DFT results

InGaSe3 (P21/m) | DFT (LDA) | m_e*: 0.11 m_0
ZnSiO3 (Amm2) | mBJ | m_e*: 0.49 m_0
trigonal HgTe4Zn3 (P3m1, No. 156) | PBEsol+U | m_e*: 0.07 m_0
rhombohedral F6HgSi (R-3, No. 148) | AM05 | m_e*: 0.62 m_0
monoclinic ClHIK (Pm, No. 6) | DFT-HSE06 | m_e*: 0.43 m_0
trigonal AlO3Pb (P-31m, No. 162) | DFT (LDA) | m_e*: 0.19 m_0
Be2Sn2PAs3 (C2) | DFT-r2SCAN | m_e*: 0.31 m_0
tetragonal GaLiS2 (P-4m2, No. 115) | DFT-r2SCAN | m_e*: 0.26 m_0
rhombohedral Au3S3SeV (R3m, No. 160) | vdW-DF3-opt1 | m_e*: 0.49 m_0
tetragonal S8Tl2Zn5 (I-4m2, No. 119) | DFT-r2SCAN | m_e*: 0.16 m_0
tetragonal BaCu2S4Si (I-42m, No. 121) | DFT-PBEsol | m_e*: 0.26 m_0
triclinic BaCu2O3SeTi (P1, No. 1) | DFT-PBEsol | m_e*: 1.73 m_0